Computed values

Ti$_{3}$Si$_{4}$Ge$_{2}$ (C2)
functional: DFT (PBEsol)
density of states within about 0.2 eV of the Fermi level: 0.410 states/eV per atom

C6H14N4O4Se2 (P-1)
functional: HSE06+D3(BJ)
calculated smallest direct gap: 3.263 eV